Simulation summary

Within r2SCAN + Boltzmann transport with a constant mean free path, tetragonal SrNi<sub>2</sub>P<sub>2</sub> [I4/mmm] (r2SCAN-relaxed structure) (remark: this method missed its lab check; the bands' parts of the mean Hall coefficient nearly cancel, so unequal scattering could change even its sign; so anisotropic that a polycrystal's value can lie far from the mean) is found to have a 1/(e·abs(mean R<sub>H</sub>)) at 295 K of 111 ×10²² cm⁻³ and a Hall mobility μ<sub>H</sub> at 295 K per nanometer of mean free path of 0.0527 cm2/V·s.

orthorhombic LuRuGe [Pnma] (r²SCAN geometry, b < a < c setting) was studied in r2SCAN + spin-orbit coupling + Boltzmann transport with a constant mean free path (remark: the same calculation in r2SCAN missed its lab check; so anisotropic that a polycrystal's value can lie far from the mean), where its 1/(e·abs(mean R<sub>H</sub>)) at 295 K equals 1.32 ×10²² cm⁻³ and its Hall mobility μ<sub>H</sub> at 295 K per nanometer of mean free path equals 3.12 cm2/V·s.

W2NiP3 [C2/m] (r2SCAN structure, axes b < c < a) was studied in HSE06 + Boltzmann transport with a constant mean free path (remark: the same calculation in r2SCAN missed its lab check), where its 1/(e·abs(mean R<sub>H</sub>)) at 295 K equals 1.46 ×10²² cm⁻³ and its Hall mobility μ<sub>H</sub> at 295 K per nanometer of mean free path equals 1.77 cm2/V·s.

Li2ZnGe [P63/mmc] (r2SCAN structure) was studied in r2SCAN + Boltzmann transport with a constant mean free path (remark: this method missed its lab check; the bands' parts of the mean Hall coefficient nearly cancel, so unequal scattering could change even its sign; so anisotropic that a polycrystal's value can lie far from the mean), where its 1/(e·abs(mean R<sub>H</sub>)) at 295 K equals 0.901 ×10²² cm⁻³ and its Hall mobility μ<sub>H</sub> at 295 K per nanometer of mean free path equals 1.38 cm2/V·s.

Within r2SCAN + Boltzmann transport with a constant mean free path, tetragonal LaRu<sub>2</sub>Si<sub>2</sub> [I4/mmm] (r2SCAN-relaxed structure) (remark: this method missed its lab check; so anisotropic that a polycrystal's value can lie far from the mean) is found to have a 1/(e·abs(mean R<sub>H</sub>)) at 295 K of 2.24 ×10²² cm⁻³ and a Hall mobility μ<sub>H</sub> at 295 K per nanometer of mean free path of 1.65 cm2/V·s.

L12 HfIr<sub>3</sub> (r2SCAN-relaxed structure) was studied in r2SCAN + Boltzmann transport with a constant mean free path (remark: this method missed its lab check), where its 1/(e·abs(mean R<sub>H</sub>)) at 295 K equals 3.51 ×10²² cm⁻³ and its Hall mobility μ<sub>H</sub> at 295 K per nanometer of mean free path equals 2.11 cm2/V·s.

pyrite-type PdSb<sub>2</sub> (r2SCAN-relaxed structure) was studied in LAK + Boltzmann transport with a constant mean free path (remark: the same calculation in r2SCAN missed its lab check), where its 1/(e·abs(mean R<sub>H</sub>)) at 295 K equals 0.744 ×10²² cm⁻³ and its Hall mobility μ<sub>H</sub> at 295 K per nanometer of mean free path equals 2.65 cm2/V·s.

tetragonal LuAg<sub>2</sub> [I4/mmm] (r2SCAN-relaxed structure) was studied in r2SCAN + spin-orbit coupling + Boltzmann transport with a constant mean free path (remark: the same calculation in r2SCAN missed its lab check), where its 1/(e·abs(mean R<sub>H</sub>)) at 295 K equals 6.74 ×10²² cm⁻³ and its Hall mobility μ<sub>H</sub> at 295 K per nanometer of mean free path equals 0.573 cm2/V·s.

Ni3Ti-type ZrPd<sub>3</sub> (r2SCAN-relaxed structure) was studied in PBEsol + Boltzmann transport with a constant mean free path (remark: the same calculation in r2SCAN missed its lab check), where its 1/(e·abs(mean R<sub>H</sub>)) at 295 K equals 1.25 ×10²² cm⁻³ and its Hall mobility μ<sub>H</sub> at 295 K per nanometer of mean free path equals 1.41 cm2/V·s.

tetragonal Cu<sub>2</sub>As [P4/nmm] (r2SCAN-relaxed structure) was studied in PBEsol + Boltzmann transport with a constant mean free path (remark: the same calculation in r2SCAN missed its lab check), where its 1/(e·abs(mean R<sub>H</sub>)) at 295 K equals 8.17 ×10²² cm⁻³ and its Hall mobility μ<sub>H</sub> at 295 K per nanometer of mean free path equals 0.747 cm2/V·s.

Within HSE06 + Boltzmann transport with a constant mean free path, LuB2C2 [P4/mbm] (r2SCAN structure) (remark: the same calculation in r2SCAN missed its lab check) is found to have a 1/(e·abs(mean R<sub>H</sub>)) at 295 K of 2.52 ×10²² cm⁻³ and a Hall mobility μ<sub>H</sub> at 295 K per nanometer of mean free path of 1.66 cm2/V·s.

Within r2SCAN + Boltzmann transport with a constant mean free path, Chevrel-phase Mo<sub>3</sub>Se<sub>4</sub> (r2SCAN-relaxed structure) (remark: this method missed its lab check; the bands' parts of the mean Hall coefficient nearly cancel, so unequal scattering could change even its sign) is found to have a 1/(e·abs(mean R<sub>H</sub>)) at 295 K of 0.472 ×10²² cm⁻³ and a Hall mobility μ<sub>H</sub> at 295 K per nanometer of mean free path of 1.80 cm2/V·s.

monoclinic BaTl<sub>4</sub> [C2/m] (r2SCAN-relaxed structure, b < c < a) was studied in HSE06 + Boltzmann transport with a constant mean free path (remark: the same calculation in r2SCAN missed its lab check), where its 1/(e·abs(mean R<sub>H</sub>)) at 295 K equals 1.12 ×10²² cm⁻³ and its Hall mobility μ<sub>H</sub> at 295 K per nanometer of mean free path equals 2.07 cm2/V·s.

Sr2Pb3 [P4/mbm] (r2SCAN structure) was studied in r2SCAN + spin-orbit coupling + Boltzmann transport with a constant mean free path (remark: the same calculation in r2SCAN missed its lab check), where its 1/(e·abs(mean R<sub>H</sub>)) at 295 K equals 1.80 ×10²² cm⁻³ and its Hall mobility μ<sub>H</sub> at 295 K per nanometer of mean free path equals 1.23 cm2/V·s.

Within r2SCAN + spin-orbit coupling + Boltzmann transport with a constant mean free path, tetragonal NaBi [P4/mmm] (r2SCAN-relaxed structure) (remark: the same calculation in r2SCAN missed its lab check; without dispersion, so weakly bound layers or chains may lie too far apart; the lattice has imaginary phonons at 295 K in one or more functionals; so anisotropic that a polycrystal's value can lie far from the mean) is found to have a 1/(e·abs(mean R<sub>H</sub>)) at 295 K of 2.59 ×10²² cm⁻³ and a Hall mobility μ<sub>H</sub> at 295 K per nanometer of mean free path of 1.40 cm2/V·s.

orthorhombic HfCuSi [Pnma] (r²SCAN geometry, b < a < c setting) was studied in LAK + Boltzmann transport with a constant mean free path (remark: the same calculation in r2SCAN missed its lab check), where its 1/(e·abs(mean R<sub>H</sub>)) at 295 K equals 2.21 ×10²² cm⁻³ and its Hall mobility μ<sub>H</sub> at 295 K per nanometer of mean free path equals 1.54 cm2/V·s.

Within LAK + Boltzmann transport with a constant mean free path, half-Heusler MgNiBi [F-43m] (r2SCAN structure) (remark: the same calculation in r2SCAN missed its lab check) is found to have a 1/(e·abs(mean R<sub>H</sub>)) at 295 K of 2.87 ×10²² cm⁻³ and a Hall mobility μ<sub>H</sub> at 295 K per nanometer of mean free path of 1.94 cm2/V·s.

Within LAK + Boltzmann transport with a constant mean free path, tetragonal NaSn<sub>5</sub> [P-42<sub>1</sub>m] (r2SCAN-relaxed structure) (remark: the same calculation in r2SCAN missed its lab check; so anisotropic that a polycrystal's value can lie far from the mean; numerically unsure, as it hardly conducts in one direction) is found to have a 1/(e·abs(mean R<sub>H</sub>)) at 295 K of 0.290 ×10²² cm⁻³.

YPdZn [P-62m] (r2SCAN structure) was studied in r2SCAN + Boltzmann transport with a constant mean free path (remark: this method missed its lab check; so anisotropic that a polycrystal's value can lie far from the mean), where its 1/(e·abs(mean R<sub>H</sub>)) at 295 K equals 5.01 ×10²² cm⁻³ and its Hall mobility μ<sub>H</sub> at 295 K per nanometer of mean free path equals 0.870 cm2/V·s.

tetragonal BaNi<sub>2</sub>P<sub>4</sub> (r2SCAN-relaxed structure) was studied in LAK + Boltzmann transport with a constant mean free path (remark: the same calculation in r2SCAN missed its lab check), where its 1/(e·abs(mean R<sub>H</sub>)) at 295 K equals 1.28 ×10²² cm⁻³ and its Hall mobility μ<sub>H</sub> at 295 K per nanometer of mean free path equals 2.52 cm2/V·s.

Within r2SCAN + Boltzmann transport with a constant mean free path, orthorhombic ScFeB<sub>4</sub> [Pbam] (relaxed using the r2SCAN functional, c the shortest axis and b the longest) (remark: this method missed its lab check) is found to have a 1/(e·abs(mean R<sub>H</sub>)) at 295 K of 1.97 ×10²² cm⁻³ and a Hall mobility μ<sub>H</sub> at 295 K per nanometer of mean free path of 1.31 cm2/V·s.

Within r2SCAN + spin-orbit coupling + Boltzmann transport with a constant mean free path, Heusler Ni<sub>2</sub>HfSn (r2SCAN-relaxed structure) (remark: the same calculation in r2SCAN missed its lab check) is found to have a 1/(e·abs(mean R<sub>H</sub>)) at 295 K of 1.96 ×10²² cm⁻³ and a Hall mobility μ<sub>H</sub> at 295 K per nanometer of mean free path of 2.34 cm2/V·s.

tetragonal La<sub>2</sub>Ni<sub>2</sub>In [P4/mbm] (r2SCAN-relaxed structure) was studied in LAK + Boltzmann transport with a constant mean free path (remark: the same calculation in r2SCAN missed its lab check; the mean Hall coefficient's sign depends on the scattering that is assumed), where its 1/(e·abs(mean R<sub>H</sub>)) at 295 K equals 2.78 ×10²² cm⁻³ and its Hall mobility μ<sub>H</sub> at 295 K per nanometer of mean free path equals 1.40 cm2/V·s.

Pd5HgAs [P4/mmm] (r2SCAN structure) was studied in r2SCAN + spin-orbit coupling + Boltzmann transport with a constant mean free path (remark: the same calculation in r2SCAN missed its lab check), where its 1/(e·abs(mean R<sub>H</sub>)) at 295 K equals 4.02 ×10²² cm⁻³ and its Hall mobility μ<sub>H</sub> at 295 K per nanometer of mean free path equals 1.12 cm2/V·s.